BEEF-vdW predicts that Nb4GaC2As (P-6m2) has an enthalpy of formation of -0.61 eV per atom.